{"compound": "SiPb", "space_group": "Fm-3m", "method": "DFT (PBE)", "remark": "without LO-TO splitting", "highest optical phonon frequency at Γ [cm^-1]": 171}
{"compound": "Mn3Co6Ga2Ge", "space_group": "P-3m1", "method": "MACE-MPA-0 (machine-learned potential)", "remark": "without LO-TO splitting", "highest optical phonon frequency at Γ [cm^-1]": 250}
{"compound": "WSeTe", "system": "2D form, ε_biax = +2% in plane", "method": "DFT (PBE)", "remark": "without LO-TO splitting", "highest optical phonon frequency at Γ [cm^-1]": 267}
{"compound": "VOCl", "space_group": "Pmmn", "system": "biaxial ε∥ = +1.5%, (001) plane", "method": "r2SCAN+D3(BJ)", "remark": "without LO-TO splitting", "highest optical phonon frequency at Γ [cm^-1]": 550}